Simulation summary

* (310) twinning interface in monoclinic HfO2: r2SCAN (remark: a lower structure may exist) nearest-neighbor Hf-Hf distance 2.97 Å, shortest Hf-O distance 1.92 Å, nearest-neighbor O-O distance 2.38 Å